Calculated properties

MACE-MPA-0 (machine-learned potential) gives InPt₅Pd₂ intermetallic (space group I4/mmm, #139) a modulus of rigidity (Hill average) of 56.38 GPa, a Hill-averaged Young's modulus of 154.1 GPa, a C11 of 239.4 GPa, a C12 of 163.3 GPa, a C13 of 170.9 GPa and a C33 of 240.6 GPa.
rVV10 gives BiAsSe₃ (space group R3m, #160) (remark: without LO-TO splitting) a highest-frequency Γ mode without LO–TO splitting of 199 cm⁻¹.
rMS-RPBEl predicts that WSb4 (space group C2/c) has a DOS near E_F (about ±0.2 eV) of 0.393 states/eV per atom.
AK13 gives BaBi intermetallic (space group P6̄m2, #187) a m_h* (harmonic average over directions) of 0.873 mₑ.
r2SCAN gives AuAgCu2In2 (space group P3m1) a cell parameter a of 4.562 Å, a lattice parameter c of 5.628 Å, a crystallographic density D_x of 10.83 g/cm3 and a mean distance to the closest neighbouring atom of 2.717 Å.
HSE06 gives lead cadmium selenide (Pb₃CdSe₄) (space group Amm2, #38) (under 3 GPa) a theoretical minimum direct energy gap of 1.093 eV and a 50th-percentile optical transition energy of 3.280 eV.
MACE-MPA-0 (machine-learned potential) gives lanthanum gold oxide (LaAu₇O₁₂) (space group Im3̄, #204) a formation energy of -0.6 eV per atom.
PBEsol predicts that Cr3Ni2 (space group P4/mmm) (remark: doubtful) has a formation energy of 0.2 eV per atom.
r2SCAN predicts that AlInB₂P₄ (space group P3m1, #156) ((0001)-plane biaxial strain: -3%) has a volume of 16 Å^3/atom.
HSE06 predicts that ruthenium nickel fluoride (RuNiF₆) (space group R3̄, #148) (lattice fixed to that of FeNiF₆) has a total magnetic moment per atom of 0.5 μ_B/atom.
r2SCAN gives CClN (space group Pmmn, #59) (under 3 GPa) an electron effective mass m* of 0.79 mₑ.
r2SCAN gives TiMn4In (space group F-43m) (remark: doubtful) a volume of 17 Å^3/atom.
LC-ωPBE predicts that Sn₂AgCu₃S₄Se₂ (space group P1, #1) has a theoretical minimum direct energy gap of 5.179 eV.
r2SCAN gives Cd4SSe2Te (space group R3m) a formation energy of -0.7 eV per atom.
r2SCAN gives beta-SnS (space group Cmcm) (+2% biaxial strain in the (010) plane) a cell parameter a of 4.168 Å, a unit-cell edge length b of 11.71 Å, a lattice parameter c of 4.171 Å, a crystallographic density D_x of 4.918 g/cm3, a mean distance to the closest neighbouring atom of 2.555 Å and a d_min(Sn–first shell) of 2.555 Å. In the lab, unstrained SnS (orthorhombic, Pnma) shows a density of 5.2 g/cm³.
PBEsol predicts that manganese cobalt zirconium silicide (MnCoZrSi₂) (space group I4̄m2, #119) has a minimum optical phonon frequency ω_min at the Γ point (imaginary modes negative) of 155.7 cm⁻¹.
LDA gives In₂SeS (space group P2₁/m, #11) a theoretical minimum direct energy gap of 0.452 eV.
PBEsol+DMFT predicts that zirconium cobalt nitride (Zr₈Co₂N) (space group C2/m, #12) (uniaxial [010] strain of +2.4%) has a maximum dynamically screened moment of a d shell in the paramagnetic state of 0.099 Bohr magnetons, a largest instantaneous d-electron local moment of 1.444 Bohr magnetons and a quasiparticle mass enhancement factor m*/m_b of 1.054.
r2SCAN+SOC predicts that MAX-phase GaTi₂N has a DOS near E_F (about ±0.2 eV) of 0.400 states/eV per atom.
r2SCAN gives SrPtAg₄ intermetallic (space group P6̄m2, #187) a DOS near E_F (about ±0.2 eV) of 0.294 states/eV per atom.
PET-OMat-S (machine-learned potential) predicts that Nb4Co3Ni3Ga2 (space group Pm) has a minimum optical phonon frequency ω_min at the Γ point (imaginary modes negative) of 63.83 cm⁻¹.
SOGGA11 predicts that C12H8AgN5O3 (space group C2) (at 1.5 GPa) (remark: doubtful) has an electron effective mass m* of 2.86 mₑ.
HSE06 predicts that V₃Cr₂ intermetallic (space group I4/mmm, #139) (remark: doubtful: it includes the strain energy of another functional's geometry) has a formation energy of 0.3 eV per atom.
r2SCAN predicts that lanthanum iridium oxide (La₆IrO₁₂) (space group R3̄, #148) ((0001)-plane biaxial strain: +2%) has a total magnetic moment per atom of 0.2 μ_B/atom.